Computed values

compound, symmetry, case, theory, surface energy [J/m²]
CaSrTe2, "P4/mmm, No. 123", "(110) face, thickness t = 19.4 Å", MACE-MPA-0 (machine-learned potential), 0.3
LiSn, "P2/m, No. 10", "(110) face, thickness t = 5.4 Å", SevenNet-l3i5 (machine-learned potential), 0.3
tantalum monophosphide (TaP), "P-6m2, No. 187", "(11-20) face, thickness t = 13.1 Å", DFT-PBEsol, 2.9
AlGaN2, "P3m1, No. 156", "(11-20) face, thickness t = 7.9 Å", DFT-PBE, 1.9